An O atom (of a hydroxyl; neighbours Zn at 2.00 Å (which has 3 O), In at 2.20 Å (5 O), In at 2.36 Å (6 O); H at 0.966 Å; 0.97 Å from the defect) at interstitial H (charge -1; as a hydroxyl; nearest metals Zn at 2.4 Å, In at 2.7 Å, In at 2.8 Å, Zn at 2.9 Å and In at 2.9 Å) in a-InGaZnO₄ (low density, 4.75 g/cc) was studied in HSE06 ΔSCF on r2SCAN geometries (remark: a learned potential made the glass; metals trap two of the electrons, and in HSE06 such forms are almost never as stable as charge +1; includes a lasting rearrangement of the glass; without the cell's charged background, about 0.2 eV higher per unit of positive charge), where its ΔEB(O 1s) with respect to the pristine-film O average equals 1.24 eV.

Within transition-state theory on r2SCAN+rVV10, SiH4 adsorbed on dried a-SiO₂ with strained, exposed Si sites and 1.4 free OH/nm² (1.45 nm² surface unit cell, gas-phase pressure of 10 Pa) (remark: not checked against measurements; one patch of a glass that a learned potential made; the slab has a lower form) is found to have a log₁₀ of the equilibrium fractional surface coverage of the undissociated molecule at 250 °C, reactions excluded of -7.5.

Within r2SCAN, Al at the Cu(111)/Ta-terminated rock-salt TaN(111) coincidence interface (area per solute 0.72 nm², supercell with 13:9 surface cells, rotation angle 13.9°, in-plane strains in TaN of -2.3% and -2.3%) (remark: this method missed its lab check; an idealized interface, with no sites tried inside the TaN; the partner has distorted; the conductor would break within itself first) is found to have a Δ(2γ_int) per solute atom in the Rice-Wang model, solute on the Cu fracture surface (negative = embrittling) of 0.02 eV and a W_sep(segregated) − W_sep(clean), solute on the Cu free surface of 0.00 J/m².

adsorbed Al(C₂H₅)₃ on Al/Ni-terminated NiAl(110) was studied in rev-vdW-DF2, where its zero-point energy change on adsorption (ΔZPE) equals 0.01 eV, its q_Bader(ads) equals -0.19 e, its work function shift on adsorption at 1 adsorbate per 0.94 nm² equals -0.32 eV and its ω_max of the adsorbate (harmonic) equals 2997 1/cm.

Within optB88-vdW//r2SCAN+rVV10, the reaction Hf(OiPr)4 → C12H27HfO4* + H* (by C-H scission; Hf(OiPr)4 = tetraisopropoxohafnium) on clean C54-TiSi₂(001) (supercell area of 1.57 nm²) (remark: r2SCAN+rVV10 missed its lab check on barriers; includes a rearrangement of the surface; the slab has a lower form) is found to have an activation barrier from the adsorbed state of 1.11 eV.

Within r2SCAN+rVV10, a cluster of 6 indium atoms on the ruthenium (0001) surface with a quarter monolayer of oxygen ordered (2×2) in hcp hollow sites (putative global minimum, unreacted with the surface) (remark: this method missed its lab check; a larger cell may hold a lower, longer shape; the slab's magnetism may be an artefact) is found to have an average adatom–adatom binding energy per atom of the cluster, isolated-adatom reference (positive = attractive) of 0.09 eV, an energy cost of splitting off one atom as an isolated adatom of 0.09 eV, a cluster binding energy per atom with respect to atoms in vacuum (> 0 if bound) of 3.23 eV, an energy cost of dividing into two surface-bound clusters with 4 and 2 atoms of 0.04 eV and an energy cost of dividing into two surface-bound clusters with 3 and 3 atoms of -0.08 eV.

Na on Si's site in 4H-SiC (P63mc) (4H polytype, quasi-cubic (k) Si site, charge -3, no free-carrier scattering, averaged over directions) was studied in r2SCAN + T-matrix and Boltzmann transport (remark: this method missed its lab check on dopants that give free carriers; the defect's scattering is probably a little low), where its phonon thermal conductivity at 300 K and a defect density of 1 × 10¹⁷ cm⁻³ equals 428 W/m-K, its phononic thermal conductivity at 300 K with 1 × 10¹⁸ defects per cubic centimeter equals 420 W/m-K, its phononic thermal conductivity at 300 K with 1 × 10¹⁹ defects per cubic centimetre equals 366 W/m-K, its phononic thermal conductivity at 300 K with 1 × 10²⁰ defects per cubic centimeter equals 224 W/m-K and its κ_lat(300 K) at a defect concentration of 1×10²¹ cm⁻³ equals 99.2 W/m-K.

the gas-phase reaction PbI3 → PbI2 + I was studied in a collision-limit estimate on CCSD(T)//PBE0-D3(BJ) (remark: not checked against measurements), where its upper bound on log10(k∞/s⁻¹) at 200 °C equals 10.6, its upper bound on log10(k∞/s⁻¹) at 300 °C equals 11.6 and its upper bound on log10(k∞/s⁻¹) at 400 °C equals 12.3.

The reaction N-H* + Hf(NEt2)4 → N-Hf(NEt2)3* + HNEt2 (first ligand exchange) on β-Si₃N₄(0001) surface with 6.0 NH₂/nm² and 6.0 NH/nm² (surface supercell of 1.50 nm²) was studied in rev-vdW-DF2//r2SCAN+rVV10 (remark: not checked against measurements), where its pre-reaction adsorption energy, negative when bound equals -0.80 eV, its overall reaction energy, from separated reactants to separated products equals -0.39 eV, its E(separated products, best site found) − E(separated reactants) equals -0.45 eV and its reaction energy to the adsorbed product state, referenced to the separated reactants, before desorption equals 0.27 eV.

Within transition-state theory on rev-vdW-DF2//r2SCAN+rVV10, MoCl5 adsorbed on a full inhibitor layer of aniline (bound by aniline + OH* → C6H6N* + H2O; 2.3 per nm²), less one molecule per cell, on m-ZrO₂(1̄11) hydroxylated with 4.5 bridging OH nm⁻² (supercell area of 1.33 nm²) (remark: not checked against measurements; with estimated vibrations) is found to have a kB T² d ln k_des/dT for molecular desorption at 400 °C of 1.93 eV, a log10 k_des (k_des in s⁻¹) for desorption of the intact molecule at 250 °C of -0.8, a log10 k_des (k_des in s⁻¹) for desorption of the intact molecule at 400 °C of 3.3 and a log10 k_des (k_des in s⁻¹) for desorption of the intact molecule at 550 °C of 5.9.

Within r2SCAN, V_O in a-Ga-Zn-O (Ga:Zn = 5:1) (174-atom model no. 4, EF = E_CBM, chemical potential from ½O₂) (remark: a learned potential made the glass; not checked against measurements) is found to have an E_form (q = +2, most stable site) of 3.61 eV and an E_form (q = 0, most stable site) of 2.74 eV.

Within r2SCAN+rVV10//rev-vdW-DF2, the decomposition of surface-bound CH₃CHOH to surface-bound CH₃COH and hydrogen adatom on Rh(111) (remark: not checked against measurements; the slab's lower magnetic state isn't used) is found to have a ΔE of reaction with adsorbates at infinite separation of -0.33 eV.

Interstitial Cu in monoclinic HfO2 (P21/c) (charge +2, spin 1/2, about Ci symmetry, nucleus: Hf with 7 O at 2.04 to 2.23 Å and 1 Cu at 2.55 Å, 2.55 Å from the atom with the most spin, mean of 2 alike) was studied in r2SCAN on HSE06 geometries (remark: hardly checked against measurements for such a metal; the isotropic part lacks core polarization), where its A_iso(¹⁷⁷Hf) equals -5.89 MHz and its ¹⁷⁷Hf dipolar HFC A_dip (A∥ = A_iso + 2A_dip) equals -0.32 MHz.

A Zn atom (bonded to 4 O; 2.61 Å from the defect) at interstitial H (charge -1; as a hydroxyl; nearest metals Ga at 2.4 Å, Zn at 2.6 Å, Zn at 2.8 Å, In at 2.9 Å and Ga at 3.0 Å) in amorphous indium gallium zinc oxide with an atomic ratio of In:Ga:Zn = 4:2:3 was studied in r2SCAN (remark: not checked against measurements; a learned potential made the glass; metals trap two of the electrons, and in HSE06 such forms are almost never as stable as charge +1; without the cell's charged background, about 0.2 eV higher per unit of positive charge; with the core hole its sign may differ), where its initial-state Zn 1s core-level binding energy shift relative to the Zn average in the defect-free film equals 0.42 eV and its ΔEB(Zn 1s, initial state) with respect to the same site in the defect-free cell equals 0.47 eV.

the MoCl(CO) + CO⁺ product channel in the gas-phase dissociation of MoCl(CO)₂⁺ was studied in ωB97M-V//ωB97X-D3(BJ) (remark: not checked against measurements; a ground state's spin is unsure), where its dissociation energy D_0 equals 7.58 eV.

substitutional Na on the Ta site in amorphous Ru₃₇Ta₃₇N₂₆ (mean across local environments, one per site) was studied in RPBE on r2SCAN geometries (remark: not checked against measurements; a learned potential made the glass; only 2 sites gave a value; sites were chosen for an easy hop of the host's atom), where its binding energy to a neighboring Ta vacancy (positive = attractive) equals -0.38 eV.

The step along [1-10] on the (110) surface of Mo1 Si2 (C11b structure, unreconstructed, one layer high, from the vicinal (1 1 -1) surface with terraces 7.8 Å wide, third lowest-energy edge termination in PBEsol at midway chemical potentials, whose least coordinated atom is Mo with 5 neighbours, with 1 fewer Si atom per period than the crystal and its terraces would have, for the Mo atom with 8 neighbours within 3.13 Å) was studied in PBEsol, where its outward relaxation perpendicular to the vicinal surface relative to the bulk-terminated position equals -0.09 Å, its average relative bond-length change Δd/d_bulk equals -1.1 % and its centre of gravity of the occupied d states referenced to the Fermi energy equals -2.32 eV.

Within r2SCAN, Zn-Ge co-doped wurtzite AlN with 12.5% Zn and 12.5% Ge on the cation sites (stress-free, Al₃₆Zn₆Ge₆N₄₈ SQS supercell, one configuration) (remark: the same calculation in HSE06 missed its lab check) is found to have a calculated band-gap energy (counting any defect levels) of 2.49 eV.

Au substituting for N in free-standing single-layer h-BN was studied in r2SCAN+rVV10 with spin–orbit coupling (remark: such values missed their lab check), where its (+2/+1) double donor level above the valence band equals -1.47 eV, its (+2/+1) charge transition level relative to the vacuum level equals -7.51 eV, its (+1/0) donor level above the valence band equals 1.20 eV, its (+1/0) charge transition level relative to the vacuum level equals -4.84 eV, its (0/-1) acceptor level above the valence band equals 4.54 eV and its (0/-1) charge transition level relative to the vacuum level equals -1.50 eV.

Within r2SCAN, an In atom (bonded to 5 O; 2.73 Å from the defect) at interstitial H (charge +1; as a hydroxyl; nearest metals In at 2.5 Å, In at 2.7 Å, In at 2.7 Å, Zn at 2.8 Å and Zn at 2.9 Å) in amorphous ternary oxide containing indium and zinc in a mole ratio of 1 to 1 (remark: not checked against measurements; a learned potential made the glass; includes a lasting rearrangement of the glass; without the cell's charged background, about 0.2 eV higher per unit of positive charge; with the core hole its sign may differ) is found to have an initial-state In 1s core-level binding energy shift relative to the In average in the defect-free film of 0.04 eV and a ΔEB(In 1s, initial state) with respect to the same site in the defect-free cell of 0.22 eV.

Within optB88-vdW//rev-vdW-DF2, an adlayer of atomic P on Al/Co-terminated CoAl(110) (0.91 nm² cell) (remark: not checked against measurements) is found to have an adlayer formation energy per adsorbate at 1.1/nm², with gaseous PH₃ and H₂ as reference states of -1.51 eV, an adlayer formation energy per adsorbate at 4.4/nm², with gaseous PH₃ and H₂ as reference states of -1.49 eV, an adlayer formation energy per adsorbate at 5.5/nm², with gaseous PH₃ and H₂ as reference states of -1.36 eV, an adlayer formation energy per adsorbate at 6.6/nm², with gaseous PH₃ and H₂ as reference states of -1.28 eV, an adlayer formation energy per adsorbate at 8.8/nm², with gaseous PH₃ and H₂ as reference states of -1.14 eV and an adlayer formation energy per adsorbate at 11.0/nm², with gaseous PH₃ and H₂ as reference states of -1.01 eV.

the aqueous cleavage of the Hf-N bond of Hf(OH)3-NH2 (a cluster model of the oxidised surface of a nitride of Hf) by HF2⁻ (3 further explicit waters, etchant at 1 mol/L, a path on which the metal first binds the new group) was studied in PBE0-D3(BJ)/SMD//B3LYP-D4 (remark: this method missed its lab check; includes the metal's uptake of water; the metal may hold too few waters), where its G(product complex) − G(separated reactants) at 25 °C equals -162.5 kJ mol⁻¹.

One CO molecule in Si₃₂C₁₆O₄₈H₃₂ model of organosilicate glass (SiCOH) in which one bridge in four is CH₂ (most stable location in one simulation box, center-to-nearest-atom distance in undisturbed glass: 2.88 Å, shortest contact: O···H 2.58 Å) was studied in r2SCAN+rVV10 (remark: not checked against measurements; the glass is a bond-switching model), where its binding energy of the dissolved species in the host (free gas as zero, negative if bound) equals -0.32 eV and its zero-point correction to the dissolution energy equals 0.02 eV.

Y-doped layered hexagonal AlN (8.33% of cation sites, layers held flat) (stress-free, Al₄₄Y₄N₄₈ SQS supercell, one configuration) was studied in LDA (remark: not checked against measurements), where its energy difference from the wurtzite phase, E − E_wurtzite equals 174.3 meV per formula unit.

Within HISS, O vacancy with added H near the amorphous SiO₂/amorphous InGaZnO₄ interface (3.3 Å into the a-InGaZnO₄ from interface 1) (remark: one site in one model; includes a wider rearrangement of the stack; a lower structure may be missing; the passivant doesn't stay bonded at the defect; its depth differs with its charge; not checked against measurements) is found to have a binding energy with respect to atomic H (positive = exothermic binding) at EF = EV of amorphous InGaZnO₄ of 5.69 eV and an Eb(H) at EF = midgap of a-InGaZnO₄ (vs. free H atom, Eb > 0 means bound) of 3.92 eV.

Sulfur on a lattice site in cubic Ir (Fm3̄m, no. 225) was studied in r2SCAN (remark: not checked against measurements), where its formation energy relative to the most stable S site equals 0.00 eV.

A hydrogen substitutional on nitrogen in orthorhombic C1 N4 Si2 (Aea2, no. 41) (Wyckoff 8b site, 1-fold coordinated by C, mean neighbour distance 1.21 Å) was studied in r2SCAN with HSE06 band edges (remark: the carriers may be the host's own; a charge may not be stable; the host's gap may be too narrow), where its (0/-2) transition level above the valence band equals 4.67 eV and its (0/-2) transition level below the conduction band equals 1.11 eV.

Within ωB97M-V//ωB97X-D3(BJ), the homogeneous gas-phase protolytic reaction between SiH₂I₂ and N₂H₄ producing SiHI₂NHNH₂ and H₂ is found to have a ratio of the Eckart tunneling-corrected to the uncorrected rate constant for the highest TS at 100 °C of 8.2, a ratio of the Eckart tunneling-corrected to the uncorrected rate constant for the highest TS at 200 °C of 3, a ratio of the Eckart tunneling-corrected to the uncorrected rate constant for the highest TS at 300 °C of 2 and a ratio of the Eckart tunneling-corrected to the uncorrected rate constant for the highest TS at 400 °C of 1.6.

Within ωB97M-V//PBE0-D3(BJ), the gas-phase reaction GaF3 + NH3 → GaF2(NH2) + HF (remark: not checked against measurements) is found to have a reaction enthalpy at 298 K of 18.1 kJ mol⁻¹, a Gibbs free energy of reaction at 298 K and 1 bar of 17 kJ mol⁻¹, a Gibbs free energy of reaction at 500 K and 1 bar of 16 kJ mol⁻¹ and a Gibbs free energy of reaction at 700 K and 1 bar of 14 kJ mol⁻¹.

the gas-phase ion-pair formation e⁻ + Ru(allyl)Br → Ru(allyl)⁺ + Br⁻ + e⁻ was studied in PBE0-D3(BJ)//ωB97X-D3(BJ) (remark: not checked against measurements), where its Eth (thermochemical, 0 K) equals 6.92 eV.

Within RPBE//rev-vdW-DF2, the reaction SiHCl2* → SiHCl* + Cl* on Co/Si-terminated CoSi2(110) (remark: not checked against measurements) is found to have a ΔE of reaction with adsorbates at infinite separation of 0.09 eV.

Silver in an interstitial position in corundum (Al₂O₃) (lowest-energy structure on the migration pathway) was studied in HSE06 (remark: a rival form or path lies close; not checked against measurements), where its ΔV_rel (q = +1, EF = EV) equals 22.5 Å^3 and its relaxation volume of the defect with charge +1, electron chemical potential at the CBM equals 30.7 Å^3.